Compound	Space group	Case	Theory	Lowest zone-centre optic mode frequency (negative when imaginary) [1/cm]
antiperovskite Ti3AlN	-	at 1.5 GPa	DFT-PBEsol	122.9
CaZn2P2	P-3m1, No. 164	+1% biaxial strain in the (0001) plane	DFT-PBEsol	89.75